Computed values

## K3TmSc2O6 [C2/m]
HSE06 results
remark: 4f levels left out
calculated least direct gap: 5.62 eV

## In2Sc4O9 [P-3c1]
GW (G₀W₀@r2SCAN) results
calculated least direct gap: 5.85 eV
quasiparticle weight at valence top: 0.77
quasiparticle weight at conduction bottom: 0.83
calculated band gap with spin-orbit coupling: 5.85 eV
calculated least direct gap with spin-orbit coupling: 5.85 eV

## C14H17ClO3S [P21]
r2SCAN+rVV10 results
calculated least direct gap: 3.95 eV

## double perovskite LiBa2ReO6 [Fm-3m]
GW (G₀W₀@r2SCAN) results
calculated least direct gap: 3.73 eV
quasiparticle weight at valence top: 0.73
quasiparticle weight at conduction bottom: 0.79
calculated band gap with spin-orbit coupling: 3.64 eV
calculated least direct gap with spin-orbit coupling: 3.70 eV